crystal & symmetry & case & experiment & theory & result \\
\hline
AlSc$_2$ & P6$_3$/mmc & - & - & DFT-r2SCAN & density ρ 3.04 g cm⁻³; E$_{coh}$ per atom 4.26 eV/atom; density of states at the Fermi energy 0.902 per eV per atom \\
orthorhombic TiGd$_2$O$_5$ & - & - & - & DFT-r2SCAN & density ρ 6.60 g cm⁻³; E$_{coh}$ per atom 7.03 eV/atom \\
Ag2SeO3 & P21/c & no spin & Ag2SeO3 (P21/c): density 5.93 g/cm³ (298 K) & r²SCAN+rVV10 & density ρ 6.75 g cm⁻³; E$_{coh}$ per atom 3.52 eV/atom \\
IrO$_5$As & P1 & - & - & r²SCAN+rVV10 & density ρ 6.25 g cm⁻³; decomposition energy (negative if stable) 95 meV atom⁻¹; E$_{coh}$ per atom 4.52 eV/atom \\